Calculated properties

formula	method	remark	standard deviation σ over samples of the transition energy level ε(+1/-1), based on the energetically preferred site of each charge state, with q = -1 limited to hydride geometries [eV]
hydrogen interstitial (H_i) in a-In-Sn-Zn-O with In:Sn:Zn = 4:1:1	DFT-r2SCAN	a learned potential made the glass; not checked against measurements; the RPA puts such levels lower in energy	0.10